Computed values

Crystal & Space group & Method & Ba rms displacement from equilibrium along a, ⟨u_a²⟩^(1/2), at 298 K [Å] & rms displacement of Ba along the b axis at 298 K [Å] & Square root of the c-axis mean-square displacement (MSD) of Ba at 298 K [Å] & Mn rms displacement from equilibrium along a, ⟨u_a²⟩^(1/2), at 298 K [Å] & rms displacement of Mn along the b axis at 298 K [Å] & Square root of the c-axis mean-square displacement (MSD) of Mn at 298 K [Å] \\
\hline
monoclinic BaMnSiSe4 & P2_1/m, #11 & r²SCAN+rVV10 & 0.119 & 0.137 & 0.107 & 0.127 & 0.140 & 0.121 \\